Formula; System; Method; Remark; Lowest helium ion kinetic energy that can impart the threshold recoil [eV]; Lowest neon ion kinetic energy that can impart the threshold recoil [eV]; Lowest argon ion kinetic energy that can impart the threshold recoil [eV]; Lowest krypton ion kinetic energy that can impart the threshold recoil [eV]; Lowest xenon ion kinetic energy that can impart the threshold recoil [eV]; min. e-beam energy for threshold recoil [keV]
H/Si(100)-(2×1) (1 H per dimer atom, then H → Br at 6.8 nm⁻²); recoil ejection of Br from the surface, topmost Br, bonded to 1 surface Si atom, initial velocity along the outward normal, 1.18 nm² supercell, T = 0 K; r²SCAN molecular dynamics; "this method missed its lab check on differences between elements' cohesive energies; from the kinematics of one elastic head-on hit from behind, so not a sputtering threshold"; 26.2; 7.39; 5.36; 4.76; 5.06; 151